Computed values

## MnCo2Al in Fm-3m, +1.2% biaxial strain in the (111) plane
CHGNet 0.3.0 (machine-learned potential) results
volume: 12 Å3/atom